Simulation summary

hydrogen-passivated silicon (001) surface with 2×1 periodicity, reaction Si2H6(g) + H* → SiH3* + SiH4(g) (exchange with a surface group; the molecule's Si atom gives one of its own H atoms to the leaving group, and takes the surface's) at a surface Ge atom next to Si, 2.36 nm² supercell by r2SCAN+rVV10 -> R(Si-Ge) in the transition-state geometry, new bond 3.53 angstrom, TS bond distance Si-H, shorter of the two bonds formed in the reaction 1.63 angstrom, TS bond distance Si-H, longer of the two bonds formed in the reaction 2.23 angstrom, R(Si-Si) in the transition-state geometry, bond broken 2.74 angstrom, transition-state interatomic distance of the Si–H bond broken in the reaction 1.65 angstrom, transition-state interatomic distance of the Ge–H bond broken in the reaction 1.56 angstrom